Computed values

Within DFT (PBEsol), the hcp aluminum (101̄0) surface (19.7 Å film) is found to have an average nearest-neighbour interatomic distance of 2.815 angstrom, a film thickness (nucleus to nucleus) of 17.78 angstrom and a shortest nearest-neighbor distance of 2.792 angstrom. Within DFT (PBEsol), the Bi₃SbSe₃Te₃ (010) surface [Cm, No. 8] (6.3 Å film) is found to have an average nearest-neighbour interatomic distance of 2.764 angstrom, a film thickness (nucleus to nucleus) of 5.998 angstrom and a shortest nearest-neighbor distance of 2.585 angstrom. A thin (010)-oriented layer of hafnia (about 8 Å thick, with W for the outermost Hf) was studied in DFT (PBEsol), where its average nearest-neighbour interatomic distance equals 1.953 angstrom, its thickness t measured between outermost atomic centres equals 6.215 angstrom and its distance from a substituent to the closest unsubstituted atom of the slab equals 1.801 angstrom. Within DFT (PBE), the lead(II) fluoride (111) surface [Fm3̄m, No. 225] (10.4 Å film) is found to have an average nearest-neighbour interatomic distance of 2.525 angstrom, a film thickness (nucleus to nucleus) of 8.294 angstrom and a shortest nearest-neighbor distance of 2.514 angstrom. The (001) surface of pyrite-type PtP2 [Pa-3] (11.4 Å film) was studied in DFT (PBEsol), where its average nearest-neighbour interatomic distance equals 2.239 angstrom, its film thickness (nucleus to nucleus) equals 9.662 angstrom and its shortest nearest-neighbor distance equals 2.179 angstrom. the CoNi (112̄0) surface [P6̄m2, No. 187] (4.9 Å film) was studied in DFT (PBEsol), where its average nearest-neighbour interatomic distance equals 2.371 angstrom, its film thickness (nucleus to nucleus) equals 3.534 angstrom and its shortest nearest-neighbor distance equals 2.347 angstrom. Within DFT (PBE), the GaAl₂Sb₃ (112̄0) surface [P3m1, No. 156] (6.6 Å film) is found to have an average nearest-neighbour interatomic distance of 2.689 angstrom, a film thickness (nucleus to nucleus) of 4.933 angstrom and a shortest nearest-neighbor distance of 2.676 angstrom. A free-standing 2D crystal of Bi₂Sb₂Se₃S₃ [Cm, No. 8] (1 layer) was studied in PBE+D3(BJ), where its average nearest-neighbour interatomic distance equals 2.793 angstrom, its thickness t measured between outermost atomic centres equals 6.824 angstrom, its a equals 3.999 angstrom and its unit-cell edge length b equals 6.926 angstrom.